Computed values

Pt(CH3)3Cp adsorbed on Si-terminated PtSi(011) (axes b < a < c) precovered with 5.7 Cl per nm², surface cell area 1.58 nm² by rev-vdW-DF2 → longest Pt-C bond length within the adsorbate 2.35 Å, longest C-C bond length within the adsorbate 1.44 Å